formula, system, functional, remark, "change in transition-state energy from the clean surface, with both energies relative to the gas [eV]"
the reaction H2* → 2 H* on Ru(0001) precovered with 1.3 dmbd per nm², "1.59 nm² cell, dmbd: 2,3-dimethylbutadiene", r2SCAN+rVV10//rev-vdW-DF2, the same calculation in rev-vdW-DF2 missed its lab check on clean surfaces' barriers; the clean surface's cell may differ in width, 0.06
elementary step MoCl5* → MoCl4* + Cl* on NH-covered Mo(110) with 5.3 preadsorbed NH per nm², 1.12 nm² cell, optB88-vdW//rev-vdW-DF2, "the same calculation in rev-vdW-DF2 missed its lab check on clean surfaces' barriers; the layer rearranges into a higher form than its reference, and a lower one may exist; the clean surface's value is doubtful; further bonds break past the saddle", 0.48
reaction Rh(acac)(CO)2* + O* → Rh(CH3C(O)CHC(CH2)O)(CO)2* + OH* on Rh(111) precovered with 7.6 O per nm², "1.57 nm² cell, acac: acetylacetonate", rev-vdW-DF2, "this method missed its lab check on clean surfaces' barriers; the layer rearranges into a higher form than its reference, and a lower one may exist; the search may have missed a lower arrangement of the layer; the clean surface's cell may differ in width", 2.63